[DFT-r2SCAN] Tl3ClBr2 (001) (Immm, No. 71), film 13.7 angstroms in thickness: electron affinity = 2.7 eV
[DFT-HSE06] BaCaCdSb2 (100) (Cmc21, No. 36), film 7.1 angstroms in thickness: electron affinity = 3.1 eV